Computed values

Calculations on Ti$_{3}$FeS$_{6}$ [No. 148] with PBEsol yield an atomic volume of 15 Å3/atom.
With HSE06, we obtain for H$_{8}$Co$_{3}$P$_{2}$O$_{12}$ [No. 14] a magnetization M of 0.4 μB per atom.
Calculations on Ge$_{4}$RuP$_{4}$ [No. 1] (uniaxial ε_[100] = -2.25%, ε$_{⊥}$ = 0) with B3LYP yield a calculated bandgap energy of 2.4 eV.
With PET-OMat-S (machine-learned potential), we obtain for LaScCu₂Ni₂ [P3̄m1] an atomic volume of 17 Å3/atom.